DFT (LDA) predicts that SrAu₂CuGe (Imm2, no. 44) (remark: doubtful: it includes the strain energy of another functional's geometry) has a formation energy per atom of -0.33 eV atom⁻¹. DFT (r2SCAN) gives Ba₂SrNa (Cmmm, no. 65) (using the Ba₂SrCa cell parameters) a mean NN distance of 4.071 Å and a mean distance d_avg of the 14 nearest atoms from the Na site of 4.381 Å. DFT (r2SCAN) predicts that MgPt6Sn (P4/mmm) has a phonon-limited basal-plane resistivity at room temperature of 28.59 μΩ cm, a phonon-limited resistivity along the c axis at room temperature of 28.23 μΩ cm, an electron-phonon coupling strength λ of 0.463 and a mean free path le of conduction electrons at room temperature of 4.565 nm. MGGAC predicts that Rb3GaP2O8 (C2/m) has a calculated smallest valence-to-conduction band gap at the same k-point of 5.870 eV.